First-principles data

Calculations on monoclinic Li2Fe2NpO6 [#12] with r2SCAN+U yield an average Bader volume of Li of 3.0 Å^3, an average Bader volume of Fe of 9.5 Å^3, an average Bader volume of Np of 13.9 Å^3 and an average Bader volume of O of 14.1 Å^3.